First-principles data

formula	system	functional	remark	maximum displacement of the membrane atoms [Å]	total magnetic moment μ_tot (spin contribution) [Bohr magnetons]
one H2S molecule on free-standing graphene with a six-atom hole (one ring) whose 6 rim atoms are replaced by N	in its physisorption well on the way in	r2SCAN+rVV10	the molecule can also react with the sheet	0.02	0.00
one H2 molecule on free-standing monolayer h-BN with a ten-atom hole (two fused rings) whose 8 rim atoms each carry one H	the relaxed defect's two sides differ, and one is called the upper, in its physisorption well on the upper side	r2SCAN+rVV10	-	0.43	0.00
one H2O molecule on free-standing monolayer 1H-MoS2 with two S vacancies, one in each face and as close as they can be	dissociated and chemisorbed	r2SCAN+rVV10	one such state, which may not be the lowest	0.15	2